1. glassy InGaZnO4, Ga atom (bonded to 4 O; 2.91 Å from the defect) at interstitial H (charge -1; as H on metal; nearest metals Zn at 1.7 Å, In at 1.8 Å, Zn at 2.8 Å, In at 2.8 Å and Ga at 2.9 Å): LAK on r2SCAN geometries (remark: such values missed their lab check; a learned potential made the glass; usually not the lowest form at this charge) ⁷¹Ga C_Q 12.7 MHz